Simulation summary

crystal  symmetry  theory  polycrystalline longitudinal elastic wave velocity v_l [km/s]  isotropic aggregate V_S [km/s]  θ_D from elastic constants [K]  experiment
ZnTe  F-43m  bond-order (force field)  3.841  1.894  210.1  longitudinal speed of sound 3.8 km/s (298 K), Debye temperature 225 K (cubic, single crystal)